Within r2SCAN, Sr2MgNi2 (P4/mbm) is found to have a formation energy of 0.10 eV per atom.
a 4H-SiC crystal grown at 2000 °C (anion share 1) with Al incorporated at 10^20.2 cm⁻³ was studied in VASP (PBEsol), where its log10 of the holes per cm³ equals 19.77, its acceptor level equals 0.160 eV, its log10 of the compensating charge per cm³ equals 16.11 and its supersaturation equals -0.329 eV.
Sr8Ti7GeO24 (R-3) was studied in HSE06, where its theoretical band gap equals 3.44 eV.
the LiAu3 (1 1 1) surface (Pm-3m, cubic) was studied in PBE, where its surface energy equals 0.74 J/m².
Within r2SCAN, the BaNiGe (1 0 1) surface (Pnma, orthorhombic) (non-spin-polarized) is found to have a surface energy of 0.52 J/m².
PrNiP (P6_3/mmc, hexagonal) was studied in r2SCAN (remark: 4f moments left out), where its magnetic moment equals 0.00 μB per atom.
Within CCSD(T) embedded in MP2 and periodic PBE-D3, C2H4 adsorbed at the Ca site of MgO(001) under −2% strain is found to have a binding energy of 0.340 eV.
Within our DFT code (r²SCAN), beryllium-doped GaSb with a dopant concentration of 10^18.4 cm⁻³, grown at 450 °C and anion share 0.7 (remark: in holes, at the solubility limit) is found to have a log10 of the doping limit per cm³ of 20.31.
the BaSc6Sb4 (0 0 1) surface (I4/mmm, tetragonal) was studied in PBE, where its work function equals 2.88 eV.
Within VASP (PBEsol, Makov-Payne), vacancy (CN = 4 site) neighboring La (HfO2 host, Δμ(O) = −1 eV) is found to have a depth of the first electron of 1.51 eV and a relaxation energy of the first electron of 0.984 eV.
ordered Ge0.75Si0.25O2 (P2_1/c, monoclinic) (gap: HSE06, wavelength: 589, thickness: 500) was studied in r²SCAN with independent particles and HSE06's gap, where absorption reaches 1 per μm (remark: 0.86 eV above the gap), where its photon energy at which absorption reaches 1 per μm equals 5.30 eV.
Mo2N3 (P-3m1, trigonal) was studied in r²SCAN+rVV10, where its magnetic moment equals 0.00 μB per atom.